CH₃C(CH)NC(CH₂)NC(CH₂)CH₃* → CH₃C(CH)NC(CH₂)NC(CH₂)CH₂* + H* on η2-CuAl(001) (Al/Cu-terminated, axis convention b < c < a) was studied in rev-vdW-DF2, where its C-H distance in the transition state (breaking bond) equals 1.95 Å, its magnitude of the transition state's imaginary frequency (rigid slab) equals 244 cm-1, its net Bader charge on the adsorbate in the transition state equals -2.66 e and its zero-point correction to the forward barrier equals -0.17 eV.
the reaction CH* → C* + H* on Al/Ru-terminated RuAl(110) was studied in rev-vdW-DF2, where its C-H distance in the transition state (breaking bond) equals 1.61 Å, its magnitude of the transition state's imaginary frequency (rigid slab) equals 887 cm-1, its net Bader charge on the adsorbate in the transition state equals -0.79 e and its zero-point correction to the forward barrier equals -0.13 eV.
*CH₃CH(CH₃)OH → *CH₃CH(CH₂)OH + *H on PF₃*-precovered Ir(111), 2.9 PF₃* nm⁻² (1.03 nm² cell) was studied in rev-vdW-DF2, where its C-H distance in the transition state (breaking bond) equals 1.47 Å, its magnitude of the transition state's imaginary frequency (rigid slab) equals 784 cm-1, its net Bader charge on the adsorbate in the transition state equals 0.17 e and its zero-point correction to the forward barrier equals -0.12 eV.
the step in which adsorbed CH₂C(O)CHCC and adsorbed O react to give adsorbed CHC(O)CHCC and adsorbed OH on Rh(100) was studied in rev-vdW-DF2 (remark: the barrier may be too low, as DFT didn't follow the whole path), where its C-H distance in the transition state (breaking bond) equals 1.57 Å, its H-O distance in the transition state (forming bond) equals 1.11 Å, its magnitude of the transition state's imaginary frequency (rigid slab) equals 608 cm-1, its net Bader charge on the adsorbate in the transition state equals -1.45 e and its zero-point correction to the forward barrier equals -0.11 eV.
Within rev-vdW-DF2, hydrogen transfer from CHCCC* to the Sc/Si-terminated ScSi(010) surface (c < a < b axis convention) to give CCCC* and H* is found to have a C-H distance in the transition state (breaking bond) of 1.68 Å, a magnitude of the transition state's imaginary frequency (rigid slab) of 878 cm-1, a net Bader charge on the adsorbate in the transition state of -3.39 e and a zero-point correction to the forward barrier of -0.16 eV.
Within rev-vdW-DF2, the decomposition of adsorbed CH₂CHCHCH₂ to adsorbed CH₂CHCHCH and adsorbed H on the silicon-terminated (101̄1) face of hexagonal MoSi₂ is found to have a C-H distance in the transition state (breaking bond) of 1.61 Å, a magnitude of the transition state's imaginary frequency (rigid slab) of 964 cm-1, a net Bader charge on the adsorbate in the transition state of -2.19 e and a zero-point correction to the forward barrier of -0.20 eV.
Within rev-vdW-DF2, the reaction Cu(P(CH3)3)(Cp)* → Cu(cyclo[CCHCHCHCH])(P(CH3)3)* + H* on Al-terminated θ-CuAl2(001) precovered with 6.6 CH3 per nm² (1.83 nm² cell) (remark: the layer rearranges into a higher form than its reference, and a lower one may exist) is found to have a C-H distance in the transition state (breaking bond) of 1.71 Å, a magnitude of the transition state's imaginary frequency (rigid slab) of 891 cm-1, a net Bader charge on the adsorbate in the transition state of -1.29 e and a zero-point correction to the forward barrier of -0.20 eV.
the surface reaction CH₂N_ads → HCN_ads + H_ads on single-crystal Pt(111) was studied in rev-vdW-DF2, where its C-H distance in the transition state (breaking bond) equals 1.37 Å, its magnitude of the transition state's imaginary frequency (rigid slab) equals 589 cm-1, its net Bader charge on the adsorbate in the transition state equals -0.27 e and its zero-point correction to the forward barrier equals -0.17 eV.
the reaction CH3OH* → CH2OH* + H* on Mo(110) precovered with 8.0 O per nm² (1.12 nm² cell) was studied in rev-vdW-DF2, where its C-H distance in the transition state (breaking bond) equals 1.52 Å, its magnitude of the transition state's imaginary frequency (rigid slab) equals 1013 cm-1, its net Bader charge on the adsorbate in the transition state equals -0.30 e and its zero-point correction to the forward barrier equals -0.17 eV.
Within rev-vdW-DF2, CH₃CHCH₃_ads → CH₃CCH₃_ads + H_ads on aluminum-terminated Ni₂Al₃(101̄1) is found to have a C-H distance in the transition state (breaking bond) of 2.13 Å, a magnitude of the transition state's imaginary frequency (rigid slab) of 482 cm-1, a net Bader charge on the adsorbate in the transition state of -1.25 e and a zero-point correction to the forward barrier of -0.20 eV.
Within rev-vdW-DF2, the reaction NiCp(NO)* → Ni(cyclo[CCHCHCHCH])(NO)* + H* on Ni/Si-terminated NiSi(111) precovered with 5.2 Cl per nm² (1.16 nm² cell) (remark: the barrier may be too high, as the path starts above the reactants' lowest state; the layer rearranges into a higher form than its reference, and a lower one may exist; the search may have missed a lower arrangement of the layer) is found to have a C-H distance in the transition state (breaking bond) of 1.61 Å, a magnitude of the transition state's imaginary frequency (rigid slab) of 1345 cm-1, a net Bader charge on the adsorbate in the transition state of -2.52 e and a zero-point correction to the forward barrier of -0.22 eV.
the conversion of adsorbed Ru(acac)2(CO)₂ into adsorbed Ru(CH₃C(O)CHC(CH₂)O)(acac)(CO)₂ plus adsorbed H on Ru(101̄5) covered beforehand with 5.9 Al per nm² (1.69 nm² cell, acac: acetylacetonate) was studied in rev-vdW-DF2, where its C-H distance in the transition state (breaking bond) equals 1.51 Å, its magnitude of the transition state's imaginary frequency (rigid slab) equals 984 cm-1, its net Bader charge on the adsorbate in the transition state equals -3.35 e and its zero-point correction to the forward barrier equals -0.12 eV.